Computed values

- amorphous In-Zn oxide (In:Zn = 1:2), Zn atom (neighbours O at 1.93, 2.03, 2.05 and 2.10 Å; H at 1.76 Å; nearest metal In at 3.02 Å; 1.76 Å from the defect) at interstitial H (charge 0; as H on metal; nearest metals Zn at 1.8 Å, Zn at 1.8 Å, In at 3.0 Å, In at 3.1 Å and Zn at 3.2 Å): r²SCAN (remark: a learned potential made the glass; the structure isn't a minimum in HSE06; the isotropic part lacks core polarization; this form is never the stable one in HSE06) Fermi contact term a_iso for ⁶⁷Zn -35.1 MHz, principal value of A(⁶⁷Zn) with the smallest magnitude -20.9 MHz, principal value of A(⁶⁷Zn) with the second-largest magnitude -34.1 MHz, zinc-67 principal hyperfine parameter A of largest magnitude -50.4 MHz
- amorphous In-Ga-Zn oxide (In:Ga:Zn = 1:1:2), Zn atom (neighbours O at 1.92, 1.93 and 1.96 Å; H at 1.70 Å; nearest metal Zn at 2.79 Å; 1.7 Å from the defect) at an O vacancy holding two H (charge +1; as two H on metals; the missing O was bonded to 1 Ga and 2 Zn; nearest metals Ga at 1.9 Å, Zn at 2.0 Å, Zn at 2.2 Å, Zn at 3.2 Å and Ga at 3.3 Å): r²SCAN (remark: a learned potential made the glass; the structure isn't a minimum in HSE06; the isotropic part lacks core polarization; this form is never the stable one in HSE06) Fermi contact term a_iso for ⁶⁷Zn -5.4 MHz, principal value of A(⁶⁷Zn) with the smallest magnitude -11.6 MHz, principal value of A(⁶⁷Zn) with the second-largest magnitude 15.1 MHz, zinc-67 principal hyperfine parameter A of largest magnitude -19.6 MHz